α-titanium was studied in DFT-PBEsol, where its bulk modulus equals 119 GPa. As measured, it has a bulk modulus of 110 GPa (polycrystal, 99.0% Ti, annealed bar). Within DFT-PBEsol, akimotoite (MgSiO3) [R-3] is found to have a bulk modulus of 202 GPa. Experimentally, it has a bulk modulus of 212 GPa (ilmenite, adiabatic). In4GaAs2P3 [R3m, rhombohedral] was studied in DFT-PBEsol, where its bulk modulus equals 63 GPa. intermetallic NiPt3Au4 [R-3m, rhombohedral] was studied in EAM (force field), where its bulk modulus equals 209 GPa. Within HSE12s, In5AlN3P3 [P3m1] is found to have a bulk modulus of 101 GPa. Within MACE-MPA-0 (machine-learned potential), intermetallic ZrTaNb2 [Fm-3m, cubic] is found to have a bulk modulus of 121 GPa. Within DFT-PBEsol, Cu2HgSiSe4 [I-42m, tetragonal] is found to have a bulk modulus of 69 GPa. Within PET-MAD-S 1.6 (machine-learned potential), ordered WSi0.5Ge1.5 [Amm2, orthorhombic] is found to have a bulk modulus of 182 GPa. Within PET-OMAD-S (machine-learned potential), intermetallic CaCdBi [I4/mmm, tetragonal] is found to have a bulk modulus of 42 GPa. Within r²SCAN+D3(BJ), GdFClI [R3m, rhombohedral] is found to have a bulk modulus of 31 GPa. intermetallic HfPtCuIn [F-43m, cubic] was studied in DFT-PBEsol, where its bulk modulus equals 165 GPa. TaBTe [R-3m] was studied in rVV10, where its bulk modulus equals 74 GPa. Cu2ZnSnSeTe3 [Cm, monoclinic] was studied in MACE-MPA-0 (machine-learned potential), where its bulk modulus equals 45 GPa. Within DFT-HSE06, intermetallic NbRh2 [Fd-3m, cubic] is found to have a bulk modulus of 266 GPa. Within PET-MAD-S 1.6 (machine-learned potential), lead tin telluride (PbSn5Te6) [C2/m, monoclinic] is found to have a bulk modulus of 38 GPa. V5MoSi2 [P-4m2] was studied in DFT-PBEsol, where its bulk modulus equals 220 GPa.